First-principles data

Q: What does GGA-PBE give for LaScO3 (P3m1)?
A: The m$_{h}$* (harmonic average over directions) is 2.019 m_e.